Calculated properties

r²SCAN+rVV10 run on single Rh atom on freestanding 1H-WS2 monolayer with two adjacent S vacancies in the top S layer, adsorption from the upper side, relaxed finished: Rh Bader charge = -0.16 e, Hirshfeld spin population of Rh, N↑ − N↓ = 0.75 μ_B, total spin moment of the cell = 1 μ_B, closest Rh–W distance = 2.51 Å